When Cu5Ag2 [#166] is calculated with DFT (r2SCAN), the calculated energy gap is 0.00 eV. We ran hybrid DFT (HSE06) on Sc8C2Bi3Pb [#38] and found that its DOS within ~0.4 eV of EF is 0.569 states/eV per atom and its mixing enthalpy with respect to I4/mmm Sc4CPb2 and I4/mmm Sc4CBi2 is -2.578 meV per atom.